## Al12NbZr3 [P4mm]
r²SCAN results
average Bader volume of Zr: 16.4 Å3
average Bader volume of Nb: 20.8 Å3
average Bader volume of Al: 16.6 Å3

## BaSnS2 [P21/c]
r²SCAN+rVV10 shifted to the HSE06 gap results
n(0): 2.57
electronic contribution to the dielectric constant: 6.59
index of refraction at 589 nm: 2.85
birefringence Δn at long wavelengths: 0.075
Δn at 589 nm: 0.070
direct absorption onset at α = 1 μm⁻¹: 2.60 eV

## CdLiRbS2 [C2/m]
r²SCAN+rVV10 results
shortest Li–S distance: 2.43 Å
shortest Cd–S distance: 2.52 Å
shortest Rb–S distance: 3.27 Å

## K2CaS2O8 [R-3m]
r²SCAN results
calculated minimum direct band gap: 6.77 eV